{"compound": "monoclinic Bi2MnMgS4Cl2", "space_group": "C2/m, no. 12", "system": "neutral H interstitial defect, 30-atom cell, μ_i = μ_i(pure element)", "method": "GGA-PBEsol", "remark": "not the ground state", "energy of formation [eV]": 1.06}
{"compound": "trigonal InPdCa", "space_group": "P31m, no. 157", "system": "neutral N interstitial defect, 27-atom cell, μ_i = μ_i(pure element)", "method": "MACE-MPA-0 (machine-learned potential)", "energy of formation [eV]": 0.65}
{"compound": "orthorhombic ordered ScSe0.25S0.75", "space_group": "Cmmm, no. 65", "system": "neutral Se vacancy, 32-atom cell, μ_i = μ_i(pure element)", "method": "r²SCAN+SOC", "remark": "doubtful: it includes the strain energy of another functional's geometry", "energy of formation [eV]": 3.82}
{"compound": "rhombohedral Al4Ag3", "space_group": "R3, no. 146", "system": "neutral Ag antisite on the Al site (site 1 of 2), 28-atom supercell, Al-rich conditions", "method": "r²SCAN+SOC", "remark": "doubtful: it includes the strain energy of another functional's geometry", "energy of formation [eV]": -0.19}
{"compound": "trigonal OsSr2O6", "space_group": "P-3, no. 147", "system": "neutral interstitial O, 27-atom cell, μ_i = μ_i(pure element)", "method": "MS2", "remark": "doubtful: it includes the strain energy of another functional's geometry", "energy of formation [eV]": 1.23}
{"compound": "rhombohedral ordered AlAs0.4Sb0.6", "space_group": "R3m, no. 160", "system": "neutral As antisite on the Sb site (site 2 of 3), 40-atom cell, μ_i = μ_i(pure element)", "method": "HSE", "remark": "doubtful: it includes the strain energy of another functional's geometry", "energy of formation [eV]": -0.67}
{"compound": "La3YNi8", "space_group": "Cm", "system": "neutral Ni vacancy (site 1 of 4), 36-atom cell, from the pure elements", "method": "GGA-PBEsol", "energy of formation [eV]": 1.89}
{"compound": "hexagonal antiperovskite Ba3NaN", "system": "neutral N vacancy, 30-atom cell, μ_i = μ_i(pure element)", "method": "r²SCAN", "remark": "doubtful: two programs disagree under PBEsol", "energy of formation [eV]": 2.46}
{"compound": "MnRh2Ga4", "space_group": "P4/mmm", "system": "neutral Ga-on-Rh antisite (site 1 of 2), 28-atom cell, from the pure elements", "method": "r²SCAN", "energy of formation [eV]": 2.07}
{"compound": "orthorhombic Y3Si4", "space_group": "Cmcm, no. 63", "system": "neutral Ne interstitial defect, 28-atom supercell, Si-rich conditions", "method": "GGA-PBEsol", "energy of formation [eV]": 3.56}
{"compound": "tetragonal AlCuTi4", "space_group": "P4/mmm, no. 123", "system": "neutral Cu antisite on the Ti site (next to 4 Al and 8 Ti), 24-atom cell, μ_i = μ_i(pure element)", "method": "vdW-DF", "remark": "doubtful: it includes the strain energy of another functional's geometry", "energy of formation [eV]": 0.25}
{"compound": "monoclinic HgCd2Se3", "space_group": "Cm, no. 8", "system": "neutral Cu interstitial defect, 30-atom cell, μ_i = μ_i(pure element)", "method": "PET-OMat-S (machine-learned potential)", "energy of formation [eV]": 0.94}
{"compound": "rhombohedral TaS2H", "space_group": "R3m, no. 160", "system": "neutral interstitial H, 28-atom cell, μ_i = μ_i(pure element)", "method": "DFT-LDA", "remark": "doubtful: it includes the strain energy of another functional's geometry", "energy of formation [eV]": 1.56}
{"compound": "orthorhombic WTiB2", "space_group": "Pmc2_1, no. 26", "system": "neutral Ti antisite on the W site, 32-atom cell, μ_i = μ_i(pure element)", "method": "HSE", "remark": "doubtful: it includes the strain energy of another functional's geometry", "energy of formation [eV]": -0.70}
{"compound": "tetragonal ordered Mg0.75Zn0.25La", "space_group": "P4/mmm, no. 123", "system": "neutral Mg vacancy (8-fold site), 32-atom cell, μ_i = μ_i(pure element)", "method": "DFT-LDA", "remark": "doubtful: it includes the strain energy of another functional's geometry", "energy of formation [eV]": 1.51}
{"compound": "rhombohedral PtK4P2", "space_group": "R-3m, no. 166", "system": "neutral Pt antisite on the P site, 28-atom cell, μ_i = μ_i(pure element)", "method": "GGA-PBEsol", "energy of formation [eV]": 1.97}
{"compound": "PdTe", "space_group": "R-3m", "system": "neutral H interstitial, 28-atom cell, Te-rich", "method": "optB86b-vdW", "remark": "doubtful: it includes the strain energy of another functional's geometry", "energy of formation [eV]": 1.03}
{"compound": "triclinic PoS", "space_group": "P1, no. 1", "system": "neutral O interstitial defect, 24-atom supercell, S-rich conditions", "method": "WC", "remark": "doubtful: it includes the strain energy of another functional's geometry", "energy of formation [eV]": -0.23}
{"compound": "tetragonal Al3Mo4", "space_group": "I4/mmm, no. 139", "system": "neutral Al vacancy (next to 4 Al and 10 Mo), 35-atom supercell, Al-rich conditions", "method": "DFT-LDA", "remark": "doubtful: it includes the strain energy of another functional's geometry", "energy of formation [eV]": 3.81}
{"compound": "monoclinic Ni2CoNaO6", "space_group": "C2/m, no. 12", "system": "neutral O vacancy (site 2 of 2), 30-atom cell, μ_i = μ_i(pure element)", "method": "GGA-PBEsol", "energy of formation [eV]": 2.19}
{"compound": "Zn7SSe6", "space_group": "Imm2", "system": "neutral S-on-Se antisite (site 2 of 3), 28-atom cell, from the pure elements", "method": "HSE", "remark": "doubtful: it includes the strain energy of another functional's geometry", "energy of formation [eV]": -0.20}
{"compound": "monoclinic CuP2O4H4", "space_group": "P2_1/c, no. 14", "system": "neutral interstitial H, 44-atom cell, μ_i = μ_i(pure element)", "method": "HSE06+D3(BJ)", "remark": "doubtful: it includes the strain energy of another functional's geometry", "energy of formation [eV]": 0.85}
{"compound": "monoclinic Al5Cu2AgCo2", "space_group": "Cm, no. 8", "system": "neutral Al vacancy (6-fold site), 30-atom cell, μ_i = μ_i(pure element)", "method": "r²SCAN+SOC", "remark": "doubtful: it includes the strain energy of another functional's geometry", "energy of formation [eV]": 2.56}
{"compound": "triclinic AgSO4", "space_group": "P-1, no. 2", "system": "neutral O vacancy (site 2 of 4), 36-atom cell, μ_i = μ_i(pure element)", "method": "r²SCAN", "energy of formation [eV]": 1.87}
{"compound": "tetragonal ScYAs2O8", "space_group": "I-4m2, no. 119", "system": "neutral As vacancy (site 2 of 2), 36-atom cell, μ_i = μ_i(pure element)", "method": "r²SCAN+rVV10", "energy of formation [eV]": 9.23}
{"compound": "CaYPt2", "space_group": "P4/mmm", "system": "neutral Ca-on-Y antisite, 32-atom cell, from the pure elements", "method": "GGA-PBEsol", "energy of formation [eV]": 0.80}
{"compound": "ordered Zr0.75Ti0.25S2", "system": "neutral S vacancy (next to 3 Zr) in a sheet, 36-atom cell, μ_i = μ_i(pure element)", "method": "r²SCAN", "remark": "doubtful: the run may have ended in a false, metastable or unconverged electronic or spin state", "energy of formation [eV]": 3.20}
{"compound": "trigonal MoAs", "space_group": "P3m1, no. 156", "system": "neutral interstitial As, 36-atom supercell, As-rich conditions", "method": "HSE", "remark": "doubtful: it includes the strain energy of another functional's geometry", "energy of formation [eV]": 5.00}
{"compound": "hexagonal Rh6MnCr", "space_group": "P-6m2, no. 187", "system": "neutral Rh vacancy (site 2 of 2), 24-atom cell, μ_i = μ_i(pure element)", "method": "GGA-PBEsol", "remark": "doubtful", "energy of formation [eV]": 2.28}
{"compound": "monoclinic SnCd4Se5", "space_group": "C2/m, no. 12", "system": "neutral Sn antisite on the Se site (site 1 of 3), 30-atom cell, μ_i = μ_i(pure element)", "method": "HSE", "remark": "doubtful: it includes the strain energy of another functional's geometry", "energy of formation [eV]": 2.20}
{"compound": "monoclinic Mo2WTaSe8", "space_group": "Cm, no. 8", "system": "neutral Mo antisite on the Se site (site 8 of 8), 24-atom cell, μ_i = μ_i(pure element)", "method": "rVV10", "energy of formation [eV]": 3.64}
{"compound": "rhombohedral GaHf2C", "space_group": "R-3m, no. 166", "system": "neutral Ga vacancy, 28-atom cell, μ_i = μ_i(pure element)", "method": "r²SCAN", "energy of formation [eV]": 2.31}